| Formula | Symmetry | System | Theory | Remark | Result |
|---|---|---|---|---|---|
| ordered PbZr0.5Ti0.5O3 | P4mm, no. 99 | - | GGA-PBEsol | - | lattice parameter a 5.629 Å; lattice constant c 4.272 Å; theoretical density 7.966 g cm⁻³; mean NN distance 2.035 Å; average distance from Pb to its 8 nearest neighbors 2.689 Å |
| SrPtZnGa | R3m | (11-20) surface, 4.4 Å film | PET-OMat-S (machine-learned potential) | - | surface energy 0.69 J/m^2 |
| Ti2CN(11-20) | R-3m, no. 166 | 4.5 Å film | r2SCAN meta-GGA | - | mean NN distance 2.081 Å; vertical distance between the film's topmost and bottommost nuclei 3.142 Å; separation of the closest pair of atoms 2.041 Å |
| sodium selenate (Na2SeO4) | Fddd, no. 70 | (010) face, 10.4 Å film | vdW-DF-cx | - | IP 6.96 eV |
| AgGaSeS | I2_12_12_1, no. 24 | - | SevenNet-l3i5+D3(BJ) (machine-learned potential) | - | ΔHf -0.48 eV atom⁻¹ |
| ordered In0.6Ga0.2Al0.2As | R3m, no. 160 | - | GGA-PBE | doubtful: it includes the strain energy of another functional's geometry | ΔHf -0.29 eV atom⁻¹ |
| TaSnSe4 | P-3m1, no. 164 | - | PBE+D3(BJ) | - | lattice parameter a 3.646 Å; lattice constant c 12.15 Å |
| Ti3SeS2 | P-6m2 | V substituting for Ti (next to 3 S and 3 Se), 8.33% V | GGA-PBE | - | lattice parameter a 3.312 Å; lattice constant c 9.801 Å; mean distance between the dopant and its 6 nearest neighbours 2.507 Å; per-atom volume change ΔV/V0 -0.853 % |
| Mo4SSeTe6 | - | neutral Te-on-Mo antisite (next to 2 Mo, 1 Se and 5 Te) in a sheet, 24-atom cell, from the pure elements | GGA-PBE | doubtful: it includes the strain energy of another functional's geometry | formation energy E_f 3.06 eV |
| TaWMoP3 | Amm2 | - | PET-OMat-S (machine-learned potential) | - | polycrystalline shear modulus in the Voigt-Reuss-Hill approximation 129.5 GPa; VRH-averaged elastic modulus E 321.9 GPa |
| MgTaN2(110) | P4/mmm, no. 123 | 4.4 Å film | GGA-PBEsol | - | surface energy 1.34 J/m^2 |
| ordered In0.5Ga0.25Al0.25Sb | P3m1, no. 156 | - | GGA-PBE | doubtful | near-Fermi-level density of states (DOS, window half-width ≈ 0.4 eV) 0.049 states/eV per atom |